Formula  Method  Formation energy [eV per atom]  experiment
cotunnite-type thorium(IV) sulfide  r²SCAN-L  -2.3  formation enthalpy = -626.3 kJ/mol, or -2.164 eV/atom (298 K)